At the ωB97M-V/SMD//B3LYP-D4 level, the aqueous H2O2 etch step on an oxidized Zr nitride surface (cluster ZrF3-NHZr(OH)3, Zr-N bond broken, O-O bond kept) (3 additional explicit water molecules, 1 M etchant, pathway in which the metal first binds the incoming group) (remark: this method missed its lab check; the metal has fewer neighbors than in many solids, so may react far more easily than its film; the metal may hold too few waters; ωB97M-V's barriers on metals are below measured ones; forms with a further bridge, which can be much lower, were left out) shows a ΔE‡_elec(gas) contribution to ΔG‡ (25 °C) of 94.8 kJ/mol, a solvation part of ΔG_act (continuum model, T = 25 °C) of -25.2 kJ/mol, a zero-point energy contribution to the Gibbs free energy of activation at 25 °C of -4.5 kJ/mol, a thermal enthalpy contribution to ΔG‡ at 25 °C of -2.9 kJ/mol and a −TΔS‡ at 25 °C of 6.0 kJ/mol.
At the r²SCAN+rVV10 level, ZB AlN:Ti,C (2.08% of cations replaced by Ti, 2.08% of anions by C) (fully relaxed, single Al47TiCN47 SQS) shows an average effective coordination number of C of 4.0 and a mean bond length of carbon atoms of 1.930 Å.
According to DFT (r2SCAN), Cl segregant at the Σ3 (111)[1-10] STGB in bcc W (area per solute atom of 0.70 nm²) (remark: only its sign was checked against measurements) has a ΔW_sep per solute atom (Rice-Wang), solute at the most stable site of either fracture surface, negative for embrittlement of -4.99 eV and a Δ(2γ_int), solute at its most stable site on either fracture surface of -1.15 J/m^2.
According to DFT (r2SCAN), an O atom (bonded to 3 Ga and 1 Zn; to 2 Ga and 1 Zn without the defect; 2.84 Å from the defect) at interstitial H (charge -1; as H on metal; nearest metals Ga at 1.5 Å, Zn at 2.0 Å, Ga at 3.0 Å, Ga at 3.3 Å and Ga at 3.3 Å) in amorphous Ga-Zn oxide (Ga:Zn = 5:1) (remark: not checked against measurements; a learned potential made the glass; usually not the lowest form at this charge; includes a lasting rearrangement of the glass; without the cell's charged background, about 0.2 eV higher per unit of positive charge; with the core hole its sign may differ) has a ΔE_B(O 1s, initial state) with respect to the pristine-film O average of 0.14 eV and an O 1s binding energy shift without final-state effects, relative to the same atom in the absence of the defect of 0.59 eV.
According to ωB97M-V/SMD//B3LYP-D4, H2F3⁻-mediated Si–N bond breaking in the Si(NHSiH3)(NH2)2-NH2 cluster model of silicon nitride in water (3 added explicit waters, c(etchant) = 1 mol/L, along the associative path) (remark: this method missed its lab check) has a G(reactant complex) − G(separated reactants) at 25 °C of -8.0 kJ/mol, a free energy of the Si–F bond-forming transition state TS1 relative to the isolated reactants at 25 °C of 11.2 kJ/mol, a Gibbs free energy at 25 °C of adduct intermediate Int1 referenced to the infinitely separated reactants of -47.8 kJ/mol, a ΔG of the second intermediate vs. separated reactants (adduct, 25 °C) of -49.8 kJ/mol, a G_rel of transition state 2 (H transfer and Si–N bond rupture, 25 °C, zero at the isolated reactants) of -26.6 kJ/mol and a G(product complex) − G(separated reactants) at 25 °C of -109.1 kJ/mol.
According to RPBE//r²SCAN+rVV10, the reaction O-Hf(OiPr)3* → O-HfH(OiPr)2* + Me2C=O (β-hydride elimination; following O-H* + Hf(OiPr)4 → O-Hf(OiPr)3* + iPrOH; the grafted Hf is bonded to one O and one OH of the surface) on OH-terminated α-cristobalite SiO2(101) with 4.9 OH nm⁻² as single silanols (lateral cell size 1.63 nm²) (remark: not checked against measurements) has a ΔE_rxn (to separated products) of 1.86 eV, a ΔE_rxn to the adsorbed products, prior to product desorption of 1.72 eV and an E_des of the gas-phase product of 0.14 eV.
At the DFT-PBEsol level, the band of the antisymmetric N-H stretch of NH2 bonded to two Hf (one mode per cell) at the reacting site before the step N-H* + SiMe3(NMe2) → N-SiMe3* + HNMe2 on aminated monoclinic HfO2(001) with 3.8 bridging NH2 and 3.8 bridging OH per square nanometre (A_cell = 1.1 nm²) (remark: not checked against measurements) shows an integrated IR absorption intensity per cell, polarised along the surface normal of 1.9 km/mol.
At the PBEsol on r²SCAN geometries level, a Mn dopant on a Mo site (Mn_Mo) in Mo3Al (Pm-3n) shows an atomic magnetic moment of manganese of 0 μB.
According to hybrid DFT (HSE06), the Nb-F pair (Nb_Zr–F_i) in baddeleyite (ZrO2) (charge -2, spin 1, about C1 symmetry, nucleus: Zr with 7 O at 2.08 to 2.25 Å, 3.51 Å from the atom with the most spin) (remark: hardly checked against measurements for such a metal; the isotropic part lacks core polarization) has a ⁹¹Zr dipolar hyperfine term T (A∥ = a_iso + 2T) of -0.29 MHz.
According to r²SCAN+rVV10, the band of the scissor of NH2 bonded to Si (2 modes per cell) at the reacting site before the step N-H* + SiMe3(NMe2) → N-SiMe3* + HNMe2 on (10-10) surface of β-Si3N4 bearing 4.5 NH2 and 4.5 NH per square nanometer (A_cell = 1.3 nm²) (remark: such values missed their lab check in r2SCAN+rVV10) has a harmonic band position averaged over modes with intensities as weights of 1585 1/cm and a harmonic wavenumber after deuteration (H → D) of 1178 1/cm.
According to r²SCAN ΔSCF on r²SCAN+rVV10 geometries, a Ga atom (in C2H5Ga; bonded to C, and to 4 O of the surface) of the adsorbed product of the step O-H* + O-GaEt2* → (O)2GaEt* + C2H6 (earlier: GaEt3 binds at O-H and loses Et as C2H6) on hydroxylated β-Ga2O3(010) (5.8 terminal OH/nm², 5.8 bridging OH/nm²) (adsorption density 0.73 nm⁻²) (remark: its lab check passed, but had no case like this; its calibration, in a metal, may not carry over; the product may have lower forms) has a Ga 2p3/2 binding energy (referenced to the vacuum level of the adsorbate-free surface, calibrated to one measured line) of 1122.06 eV.
At the binary-encounter-Bethe (BEB) theory on G0W0 levels//ωB97X-D3(BJ) level, gaseous ZrF4(CO) (name: carbonyltetrafluorozirconium) (remark: not checked against measurements) shows a total ionization cross section at an incident electron energy of 200 eV of 10.1 Å², a total ionization cross section at an incident electron energy of 500 eV of 6.64 Å² and a total ionization cross section at an incident electron energy of 1000 eV of 4.22 Å².
According to HISS, O_i near the SiO2/Si0.5Ge0.5(001) interface, Si0.5Ge0.5 strained to Si (3.7 Å into the amorphous SiO2 from interface 2, bonded to 1 O + 1 Si at charge 0, bonded to 2 Si at charge -2, Fermi level at the VBM of Si0.5Ge0.5, against O2 molecules) (remark: one site in one model; not checked against measurements) has a formation energy, charge state 0 of 1.45 eV.
At the r²SCAN on HSE06 geometries level, the Ti-Y pair (Ti_Hf–Y_Hf) in HfZrO4 (Pc) (polar orthorhombic polymorph, (001) planes occupied alternately by hafnium and zirconium, defect with net charge 0, electron spin 1/2 and symmetry close to C1) (remark: a lower, rearranged state exists) shows a N↑ − N↓ summed over all Hf atoms of -0.01 electrons, a N↑ − N↓ summed over all O atoms of 1.05 electrons, a N↑ − N↓ summed over all Ti atoms of -0.03 electrons, a N↑ − N↓ summed over all Y atoms of 0.00 electrons and a N↑ − N↓ summed over all Zr atoms of -0.01 electrons.
At the PBE0-D3(BJ)/SMD//B3LYP-D4 with no outer waters level, the aqueous conversion of [Cd(C2H7O7P2)(H2O)4]⁺ (octahedral, singlet, ligand bound by 1 alcohol OH and 1 phosphoryl O, protonated at coordinated alcohol O and phosphoryl O ×3) to [Cd(C2H7O7P2)(H2O)3]⁺ (octahedral, singlet, ligand bound by 1 alcohol OH and 2 phosphoryl O, protonated at coordinated alcohol O and phosphoryl O ×3) (balanced by liquid water; ligand, in any protonation state: 1-hydroxyethane-1,1-diphosphonate) (remark: not checked against measurements) shows a standard Gibbs energy difference (products − reactants) at 25 °C of -0.8 kJ/mol.
At the harmonic transition-state theory on r²SCAN+rVV10//rev-vdW-DF2 level, the reaction Co(tmeda)Cl2* → Co(CH3N(CH2)CH2CH2N(CH3)CH3)Cl2* + H* on Co/Si-terminated CoSi(100) precovered with 2.6 N(CH3)2 per nm² (1.56 nm² cell, tmeda: tetramethylethylenediamine) (remark: the same calculation in rev-vdW-DF2 missed its lab check on clean surfaces' barriers; the barrier may be far too high, as the path may not begin at the reactant's lowest pose; any barrier to entering the layer is left out; the slab's lower magnetic state isn't used; may be too fast, as any rise to the separated fragments isn't counted) shows a log10 of the reactive sticking coefficient at 300 °C, neglecting site blocking by the layer of -5.8.
At the BEEF-vdW on rescaled rev-vdW-DF2 geometries level, a single Zr_Ru defect on a site 3.9 Å under the stepped (10-15) surface of Ru (remark: the same calculation in rev-vdW-DF2 missed its lab check on pure metals) shows an E_f(Zr_Ru) with respect to solid Zr and Ru of -0.68 eV.
At the ωB97M-V//ωB97X-D3(BJ) level, the gas-phase conversion of BBr(NH2)2 to B(NH2)3 via protonolysis by NH3 with release of HBr (remark: this method missed its lab check on activation energies) shows a H(TS) − H(separated reactants) at 298 K on the singlet (S = 0) surface of 17.0 kJ/mol.
At the DD-r²SCAN level, the Ga-H pair (Ga_Si–H_i) in 4H-SiC (ground-state configuration in each charge state) (remark: the pair may not be bound; its two charges lie on unlike sites or axes; not checked against measurements) shows an E(0/−2) - E_VBM of 2.70 eV, a d(E_T − E_V)/dp, 0/-2 level of 0 meV/GPa and a pressure coefficient of the (0/-2) transition level relative to the conduction band, as depth below the CBM of 3 meV/GPa.
According to optB86b-vdW on r²SCAN geometries, dissolved Hf in IrSi (Pnma) (rich limits from the elemental reference phases or the onset of spontaneous vacancy formation, neglecting secondary compound phases) (remark: the same calculation in r2SCAN missed its lab check) has an equilibrium E_a for Ir-vacancy-assisted diffusion from the ground-state site, Ir-rich of 5.01 eV and an equilibrium activation energy for diffusion by the Ir vacancy mechanism, relative to its most stable site (Si-rich limit) of 2.74 eV.
At the HSE06 on r²SCAN geometries level, an In atom (bonded to 6 O; 2.75 Å from the defect) at interstitial H (charge +1; as a hydroxyl; nearest metals In at 2.6 Å, In at 2.6 Å, In at 2.8 Å, Ga at 2.8 Å and Ga at 3.0 Å) in a-In-Ga-O (cation ratio In:Ga = 2:1) (remark: such values missed their lab check, which had only other elements; a learned potential made the glass) shows a C_Q(¹¹⁵In) of 191 MHz.
At the DFT (r2SCAN) level, Si on Sb's site next to a vacancy of Sb in zinc-blende GaSb (F-43m) (charge 0, atom: Sb with 4 Ga at 2.61 to 2.68 Å, 4.4 Å from the defect) shows a QTAIM atomic charge of Sb in the ground state of -0.32 e and a Bader charge difference Δq of Sb (defective minus pristine crystal) of -0.01 e.
At the r²SCAN+rVV10 level, tetragonal (P42/nmc) Hf0.75Zr0.25O2 with Ca on 6.25% of the cation sites and compensating vacancies on 3.12% of the O sites (stress-free, one quasi-random Hf23Zr7Ca2O62 cell) (remark: this method missed its lab check; the tetragonal cell is distorted, and is tetragonal only on average; linear only in small fields) shows an average clamped static dielectric constant of 30.8, a smallest principal component of the clamped static dielectric tensor of 25.9, a median principal value of the static relative permittivity tensor, constant strain of 28.4 and a maximum principal value of the clamped static dielectric tensor (constant strain) of 38.1.
According to DFT (r2SCAN), an In atom (neighbours O at 2.11, 2.13, 2.14, 2.14 and 2.18 Å; nearest metal Zn at 3.14 Å; 4.79 Å from the defect) at an O vacancy holding one H (charge 0; as H on metal; the missing O was bonded to 2 In and 1 Zn; nearest metals In at 2.1 Å, In at 2.2 Å, Zn at 2.8 Å, In at 3.5 Å and Zn at 3.7 Å) in a-In-Zn-O (cation ratio In:Zn = 2:1) (remark: a learned potential made the glass; it may ionize in a larger cell; this form is never the stable one in HSE06) has a s contribution to the local spin moment in the PAW sphere of 0.003 electrons, an on-site p spin magnetisation within the PAW radius of 0.000 electrons and a d-orbital spin population in the atom's PAW sphere of 0.001 electrons.
According to CCSD(T) with measured sublimation enthalpies and rev-vdW-DF2's formation energy of the solid, the reaction MoOCl4(g) + 3 SiH4(g) → MoSi2(s) + SiCl4(g) + 5 H2(g) + H2O(g) has an enthalpy of reaction at 298 K of -6.03 eV.
According to hybrid DFT (HSE06), Ge/Sn co-substituted Pca2₁ ZrO2 (Ge on 3.12% of cation sites, Sn on 3.12% of cation sites) (fully relaxed, single Zr30GeSnO64 SQS) (remark: not checked against measurements) has a calculated E_gap (counting any defect levels) of 5.43 eV.
At the r²SCAN+rVV10 level, a single B adatom on Pt(100) shows a shortest interatomic distance to Pt at the equilibrium adsorption site (lowest in energy) of 2.06 Å, a height above the topmost atom of the clean surface at the most stable adsorption site of 0.44 Å, a Bader charge q in the most favorable site of 0.58 e and an abs(m_s) of the adatom from Hirshfeld partitioning, lowest-energy adsorption site of 0.00 μB.
At the DFT (r2SCAN) level, Al on Si's site next to F on O's site in ZrSiO4 (I41/amd) (in its lowest form at each charge) (remark: not checked against measurements) shows an algebraically smallest eigenvalue of P_ij, the elastic dipole tensor, in the 0 charge state (positive if the crystal expands) of 2.1 eV, a second-largest principal component of the elastic dipole tensor for charge state 0 (positive if the defect expands the lattice) of 6.1 eV and an elastic dipole tensor, max. principal value (q = 0, > 0 for expansion) of 11.4 eV.
According to PBEsol ΔSCF on HSE06 geometries, a Ga atom (bonded to 1 H at 1.57 Å and 3 O at 1.88 to 1.93 Å; bonded to the added H; 0.2 Å into the β-Ga2O3 from the interface) at interstitial H (charge -1; 1.1 Å into the amorphous Al2O3 from the interface) in a stack of amorphous Al2O3 on β-Ga2O3(-201) (remark: atoms' shifts narrowly missed their lab check; one small model of the interface; the glass has partly ordered) has an E_B(Ga 2p, with defect) − E_B(Ga 2p, same atom without defect) of -1.14 eV, an initial-state component of the Ga 2p CLS vs. the same atom in the defect-free cell of -0.90 eV and a final-state (screening) contribution to the Ga 2p binding energy shift relative to the same atom in the defect-free structure of -0.24 eV.
At the ωB97M-V//ωB97X-D3(BJ) level, the gas-phase reaction Ru(cyclo[CHCHCHCHN])(EtCp) + Si(O)(OSiH3)3 → Ru(cyclo[C(CHCH3)CHCHCHCH])(cyclo[CHCHCHCHN]) + Si(OH)(OSiH3)3 (second reactant: a molecular model of a non-bridging oxygen, which is an Si-O radical; surface modeled: silica) (remark: not checked against measurements) shows a heat of reaction ΔH at 298 K of -125.8 kJ/mol, a ΔG of reaction at 100 °C and 1 bar of -127.9 kJ/mol, a ΔG of reaction at 200 °C and 1 bar of -128.8 kJ/mol, a ΔG of reaction at 300 °C and 1 bar of -130.0 kJ/mol and a ΔG of reaction at 400 °C and 1 bar of -131.3 kJ/mol.
At the r²SCAN on r²SCAN+rVV10 geometries level, one triplet O2 molecule in amorphous Nb2O5 (at one cell's bottleneck, in a ring of 7 Nb and 7 O atoms, centred 2.05 Å from the nearest atom of the undisturbed glass, closest contact O to O 2.31 Å) (remark: not checked against measurements; a learned potential made the glass; bonds of the glass change; the search can miss sites where the gas takes an electron or reacts) shows a permeation energy barrier ΔE_perm (top of the easiest pathway through the glass, with the free gas as zero) of 1.74 eV and a diffusion barrier (highest point on the lowest-barrier path through the glass, relative to the lowest-energy site) of 1.79 eV.
At the hybrid DFT (HSE06) level, a regular Si atom (as a self-trapping site) near the interface of HfO2/nitrided SiO2 on Si(001) (1.2 Å into the amorphous SiO2 from interface 2, the first interface of SiO2 with HfO2, at a site bonded to 4 O, Fermi level at the VBM of Si) (remark: one site in one model; not checked against measurements) shows an E_f(q = 0) relative to the neutral as-built site of 0.00 eV.